Within r²SCAN, CdTe [F-43m, No. 216] (under [211] uniaxial tensile stress) is found to have a Young's modulus E in the linear elastic regime of 40 GPa.